Q: What does r2SCAN give for a substitutional In impurity at the Ge site in Cr₃GeC (space group #63) (1 of 6 replaced) (remark: doubtful)?
A: The density of electronic states g(E) within roughly 0.4 eV on either side of the Fermi level is 0.613 states/eV per atom, the spin polarisation of the electronic states near the Fermi level is 19.12 %, the net μ_spin per cell is 21.09 μ_B and the maximum spin magnetic moment on a single atom is 2.552 μ_B.

Task: estimate the r2SCAN result for Ti₂Mo₈Ge₃Si₃ (space group #1).
Answer: density of electronic states g(E) within roughly 0.4 eV on either side of the Fermi level 0.552 states/eV per atom

Q: What does LDA give for Zr5Zn2Sn (space group Fmmm)?
A: The density of electronic states g(E) within roughly 0.4 eV on either side of the Fermi level is 1.340 states/eV per atom.

Q: What does rVV10 give for Sn3Ge2Se10 (space group P-3m1)?
A: The density of electronic states g(E) within roughly 0.4 eV on either side of the Fermi level is 0.345 states/eV per atom.